crystal & space group & system & method & remark & result & measured \\
\hline
OsReO$_6$ (osmium rhenium oxide) & - & freestanding sheet & PBEsol & - & D(E) averaged from about 0.2 eV below to about 0.2 eV above E$_F$ 0.416 states/eV per atom; spin polarization P close to the Fermi level 8.64 %; maximum site-projected spin moment 0.551 Bohr magnetons & - \\
tetragonal Ti$_4$Ir$_2$Co$_4$NiPtAl$_4$ & I$\bar{4}$2m & +2% uniaxial strain along [001] & PBEsol & - & average volume per atom 13.0 Å³ per atom & - \\
hexagonal Fe$_6$AlGe$_2$ (iron aluminum germanide) & P$\bar{6}$2m & - & PBEsol & - & net magnetization 1.32 μ_B/atom & - \\
rhombohedral W$_2$GaC (tungsten gallium carbide) & R$\bar{3}$m & - & PBEsol & - & average volume per atom 13.0 Å³ per atom & - \\
tetragonal SnTe$_3$ (tin telluride) & P4/nmm & - & PBEsol & - & average volume per atom 31.0 Å³ per atom & - \\
tetragonal PdN$_2$F$_{14}$ & I4/m & +4.5% biaxial strain in the (001) plane & HSE06+D3 & - & unit-cell parameter a 7.220 Å; lattice constant c 8.788 Å; density 2.903 g/cc; mean NN distance 1.558 Å; min. Pd–1NN distance 1.908 Å; distance from palladium to the furthest atom in its first coordination sphere 1.915 Å & - \\
tetragonal Sn$_4$HgSe$_5$ (tin mercury selenide) & I4/mmm & - & r2SCAN & - & E$_{form}$ -0.35 eV/atom & - \\
tetragonal TiPtGe (titanium platinum germanide) & P4/nmm & +1.5% biaxial strain in the (001) plane & r2SCAN & - & D(E) averaged from about 0.2 eV below to about 0.2 eV above E$_F$ 0.314 states/eV per atom; E$_{strain}$ 5.140 meV per atom; ⟨σ$_∥$⟩ (tension positive) 3.076 GPa & - \\
tetragonal Nb-Ag compound NbAg & P4/mmm & - & r2SCAN & - & average volume per atom 17.3 Å³ per atom & - \\
tetragonal Ta-W-Co compound Ta$_2$W$_2$Co & I4/mmm & - & r2SCAN & not the ground state & elastic tensor component C$_{13}$ 175.9 GPa; elastic tensor component C$_{33}$ 360.1 GPa; elastic tensor component C$_{44}$ 110.6 GPa; maximum site-projected spin moment 1.695 Bohr magnetons; ν$_H$ 0.313; polycrystalline longitudinal sound velocity 4.854 km/s & - \\
monoclinic C$_2$H$_4$N$_2$S$_2$ & P2$_1$/c & - & vdW-DF-cx & without LO-TO splitting & top zone-centre optical mode 2983 cm^-1 & - \\
MnAgK2Br6 & C2/m, #12 & spin-polarized, FM & PBEsol & - & average volume per atom 28.2 Å³ per atom & - \\
triclinic Co-Pt-Cu compound Co$_2$PtCu$_4$ & P1 & - & BEEF-vdW & - & D(E) averaged from about 0.2 eV below to about 0.2 eV above E$_F$ 0.823 states/eV per atom; spin polarization P close to the Fermi level -62.27 %; maximum site-projected spin moment 1.690 Bohr magnetons & - \\
orthorhombic MgCd$_5$Se$_6$ (magnesium cadmium selenide) & C222 & - & RS-DDH & - & calculated electronic band gap 1.77 eV & - \\
InGa4P5 & Cm & - & HSE06 & - & E$_{form}$ -0.46 eV/atom & - \\
rhombohedral Ca$_6$MoWO$_{12}$ (calcium molybdenum tungsten oxide) & R$\bar{3}$ & +3% uniaxial strain along [11-20] & PBEsol & doubtful & electron band mass 2.17 m0 & - \\
Ti2SiBiTe2 & P-4m2 & - & PET-OMat-S (machine-learned potential) & doubtful: it includes the strain energy of another functional's geometry & E$_{form}$ -0.30 eV/atom & - \\
trigonal HfTiVTe$_6$ (hafnium titanium vanadium telluride) & P3m1 & -0.8% biaxial strain in the (0001) plane & TM & - & D(E) averaged from about 0.2 eV below to about 0.2 eV above E$_F$ 0.546 states/eV per atom; spin polarization P close to the Fermi level 41.82 %; maximum site-projected spin moment 1.441 Bohr magnetons & - \\
cubic V-Ta-Fe compound VTaFe$_4$ & F$\bar{4}$3m & - & r2SCAN & - & average volume per atom 13.0 Å³ per atom & - \\
trigonal ZnMnF$_6$ (zinc manganese fluoride) & P312 & - & WC & - & net magnetization 0.38 μ_B/atom & ZnMnF6 (phase not stated): saturation moment per atom 0.359 μB (4.2 K) \\
trigonal In$_5$AlN$_3$As$_3$ & P3m1 & - & r2SCAN & - & E$_{form}$ -0.15 eV/atom & - \\
trigonal diiron silicide (Fe$_2$Si) & P$\bar{3}$m1 & +0.8% uniaxial strain along [0001] & SevenNet-l3i5 (machine-learned potential) & - & average volume per atom 10.8 Å³ per atom & - \\
C15 TaCo$_2$ & - & - & r2SCAN & - & bulk modulus 229 GPa & - \\
monoclinic SrAuO$_2$ (strontium gold oxide) & C2/m & -1% uniaxial strain along [010] & mBJ & doubtful & electron band mass 0.70 m0 & - \\